Calculated properties

L12 Fe3Ge, Be(Ge), substitution level 1/8 / DFT (PBEsol) / density of states within about 0.4 eV of the Fermi level 0.802 states/eV per atom / spin polarisation near the Fermi level -47.42 % / net spin moment of the cell 51.69 μB / largest spin moment on one atom 2.239 μB
NbMoSi in Pnma, neutral Mo vacancy, 24-atom cell / mBEEF / density of states within about 0.4 eV of the Fermi level 0.545 states/eV per atom
Ti3Nb2Ge3 in P63/mcm, Hf substituting for Ti, 1 in 12 / DFT (PBEsol) / density of states within about 0.4 eV of the Fermi level 0.708 states/eV per atom
Mg12AuIn3 in P4/mmm / optB88-vdW / density of states within about 0.4 eV of the Fermi level 0.425 states/eV per atom